DFT results

formula	space group	system	functional	remark	result
Ca2AlF8	-	slab model of the (100) surface, ca. 13 Å thick, in the ordered crystal's own setting, outermost Ca sites occupied by Ba	DFT (r2SCAN)	doubtful: the cells may differ in a second way, such as a distortion that only some of them made, so their differences needn't come from the stated change	density of states within about 0.2 eV of the Fermi level 0.914 states/eV per atom
L21 TiCu2Al (110) surface	-	6.3 Å thick film	EAM (force field)	-	surface energy 1.4 J/m2
Mg6Pd5Sn (010) surface	#71	10.0 Å thick film	PET-OMAD-S (machine-learned potential)	-	surface energy 1.1 J/m2
CdRhF6	#148	neutral rhodium monovacancy, 32-atom host supercell, chemical potentials taken from the elemental phases	PET-OMat-S+D3(BJ) (machine-learned potential)	-	defect formation energy 9.3 eV